r2SCAN gives TiCrMn [Amm2] a net spin moment of 0.0 μB/atom.

r2SCAN gives Ba3IrO7 [P4/mbm] (remark: the magnetic order is undecided) a net spin moment of 0.1 μB/atom.

r2SCAN+rVV10 gives half-Heusler YPtBi a net spin moment of 0.0 μB/atom.

r2SCAN+U predicts that Ca2FeCrO5 [Pnma] has a net spin moment of 0.0 μB/atom.

r2SCAN gives Ca2AuZn3 [Cm] a net spin moment of 0.0 μB/atom.

HSE06 gives KY2CuS4 [Cmcm] a net spin moment of 0.0 μB/atom.

r2SCAN+U predicts that CaVO2 [R-3m] has a net spin moment of 0.0 μB/atom.

optB86b-vdW gives α-GeS a net spin moment of 0.0 μB/atom.